r²SCAN+rVV10 predicts that orthorhombic cobaltous iodide (CoI₂) [Pmc2₁, No. 26] has a calculated band-gap energy of 1.2 eV.
In experiments on HfTiO4 (orthorhombic, Pbcn), the optical gap is 3.42 eV (film, as deposited, indirect allowed transition, XPS Hf:Ti 0.48:0.52, optical absorption). HSE06 gives HfTiO4 [P-4m2] a calculated band-gap energy of 4.0 eV.
r²SCAN predicts that rhombohedral K₄Ta₃NbO₁₂ [R-3m, No. 166] has a calculated band-gap energy of 3.8 eV.
r²SCAN predicts that ScPaF8 [P4/mcc] has a calculated band-gap energy of 4.3 eV.
r²SCAN gives hexagonal Y₂NiPbP [P6₃/mmc, No. 194] a calculated band-gap energy of 0.0 eV.
r²SCAN predicts that indium orthovanadate-V has a calculated band-gap energy of 2.0 eV.
HSEsol predicts that orthorhombic Ba₂ZnSe₃ [Pnma, No. 62] has a calculated band-gap energy of 2.5 eV.
r²SCANh predicts that β-VTeO₄ [P2₁/c, No. 14] has a calculated band-gap energy of 2.9 eV.
HSE06 predicts that orthorhombic MnGeO₄ [Pnc2, No. 30] has a calculated band-gap energy of 3.0 eV.
r²SCAN+U predicts that monoclinic LiFe₄CrO₈ [C2/m, No. 12] has a calculated band-gap energy of 1.7 eV.
HSE06 gives orthorhombic Cs₂NiSb₂ [Imma, No. 74] a calculated band-gap energy of 1.3 eV.
r²SCAN+rVV10 predicts that cubic K₂NiOsO₆ [Fm-3m, No. 225] has a calculated band-gap energy of 1.3 eV.
HSE06 gives orthorhombic NaLi₂AgSe₂ [Ibam, No. 72] a calculated band-gap energy of 3.1 eV.
HSE06 gives MgGaBiTe [Pmm2] a calculated band-gap energy of 0.0 eV.
HSE06 gives Y3Bi4O8Cl5 [P4mm] a calculated band-gap energy of 1.6 eV.
DD-r²SCANH gives orthorhombic KB₅O₆(OH)₄ [Aea2, No. 41] a calculated band-gap energy of 10.2 eV.